Calculations on the Zn-C pair (Zn on Cu's site and interstitial C) in Cu (Fm-3m) (108-site cell, d$_{pair}$ = 3.14 Å, 3 host neighbors in common, CN(C–Cu) = 6) with DFT-r2SCAN (remark: not checked against measurements) yield a binding energy (positive if they attract) of 0.004 eV.